Calculated properties

When a surface Ti atom (bonded to 8 Si, and to P of the adsorbate; level with the adsorbate-free surface's top heavy atom) beside reacted PCl3 (split into P (on Si and Ti) and 3 × Cl (on Ti)) on clean C54-TiSi2(001) (coverage = 0.64/nm2) is calculated with r2SCAN+rVV10 (remark: the thin slab distorts; the surface is metastable, as it has a lower form; other products may be lower), the min. Ti-Si bond distance is 2.53 angstrom, the Ti-Si bond length (max) is 2.93 angstrom and the Ti–P bond length to the adsorbate is 2.63 angstrom.